1. hexagonal nickel monosulfide: HSE06+D3 (remark: D3 may have made this false) spin contribution to the Ni magnetic moment 1.44 Bohr magnetons; vs observed: ordered moment 1.5 μB (B8 (NiAs type), for Ni, at 0 K)
2. NiSO4 (nickel sulphate) (Cmcm, No. 63): r2SCAN0 spin contribution to the Ni magnetic moment 1.77 Bohr magnetons; vs observed: ordered moment 2.1 μB (CrVO4 type, for Ni, neutron diffraction)